DFT-r2SCAN gives the (11-1) CsHgAlTe₃ surface (space group C2/c, #15) a surface energy of 0.20 J/m2.
DFT-r2SCAN predicts that the (101) surface of KNbN2 (space group I-42d) (remark: perhaps lowered by a distortion) has a surface energy of 1.34 J/m2.